Compound, Symmetry, Theory, Result, experiment
Mn3AlC, "Pm-3m, cubic", PBE, ρ_calc 6.168 g cm⁻³; mean nearest-neighbor separation 2.057 Å; lattice parameter a 3.800 Å; mean bond length between the Mn site and its 2 nearest neighbours 1.900 Å, "a = 3.87 Å (perovskite, carbon content x about 1 to 1.2)"
ZrHfC2, "Pmmn, orthorhombic", r2SCAN, ρ_calc 9.558 g cm⁻³; mean nearest-neighbor separation 2.325 Å; lattice parameter a 3.304 Å; length of lattice vector b 4.673 Å; c-axis length 6.610 Å; mean bond length between the Hf site and its 6 nearest neighbours 2.327 Å, -
LiOsSi2O6, "Fm-3m, cubic", PBE, ρ_calc 5.181 g cm⁻³; mean nearest-neighbor separation 2.051 Å; lattice parameter a 7.651 Å; mean bond length between the Si site and its 12 nearest neighbours 2.705 Å, -
MoReSe4, "P-6m2, hexagonal", rev-vdW-DF2, ρ_calc 8.169 g cm⁻³; mean nearest-neighbor separation 2.537 Å; lattice parameter a 3.305 Å; c-axis length 12.85 Å; mean bond length between the Se site and its 3 nearest neighbours 2.537 Å, -